Calculated properties

[r2SCAN+rVV10] BaAg2SiS4 [I222]: mass density = 4.67 g/cm^3, E_compound − E_competing phases = -25 meV atom⁻¹, E_coh per atom = 4.28 eV per atom
[Boltzmann equation in r2SCAN+rVV10] ZnIn2S4 [#160]: relative coherence contribution to the lattice thermal conductivity at room temperature (BTE, r2SCAN) = 5.00 %, average frequency-normalised phonon linewidth at room temperature (Boltzmann transport, r2SCAN) = 2.70 %, Tr(κL)/3 at room temperature from DFT (r2SCAN) and the Boltzmann transport equation = 3.83 W m-1 K-1
[r2SCAN meta-GGA] Nd4Pd3Ga [Pmm2]: modulus of rigidity (G) = 21 GPa, Young's modulus of elasticity = 57 GPa
[r2SCAN meta-GGA] Ti2Si3 [#69]: modulus of rigidity (G) = 103 GPa, Young's modulus of elasticity = 247 GPa